## low-density non-crystalline InGaZnO4 (mass density 5.24 g/cm³), In atom (bonded to 4 O at 2.04 to 2.09 Å), non-defective cell, melt-quench realization 3
HSE06 on r²SCAN geometries results
remark: such values missed their lab check, which had only other elements; a learned potential made the glass
¹¹⁵In quadrupole coupling C_Q (eQV_zz/h): 233 MHz